Calculated properties

crystal  system  theory  remark  result
interstitial O near the Al2SiO5/GaN(0001) interface  0.0 Å into the amorphous Al2SiO5 from interface 2, the N face, (000-1), of GaN against Al2SiO5, bonded to 1 Al + 3 Ga at charge +2, bonded to 1 Ga + 2 Si at charge -2  DFT (r2SCAN)  one site in one model; a metastable level in HSE06; includes a wider rearrangement of the stack; the defect moves or rebonds away from this site; its depth differs with its charge; the same calculation in HSE06 missed its lab check  transition level above valence band of GaN (+2/+1) 2.15 eV
O on N's site with added H near the interface of Al2O3 on GaN(0001)  4.1 Å into the GaN from interface 1, the Ga face, (0001), of GaN against Al2O3  hybrid DFT (HSE06)  one site in one model; a metastable level; the passivant doesn't stay bonded at the defect; this method missed its lab check  transition level above valence band of GaN (+1/0) 1.11 eV
N vacancy with added F near the interface of Si3N4 on the polar faces of GaN  1.4 Å into the amorphous Si3N4 from interface 2, the N face, (000-1), of GaN against Si3N4  TASK  one site in one model; the same calculation in HSE06 missed its lab check  transition level above valence band of GaN (+2/0) 1.55 eV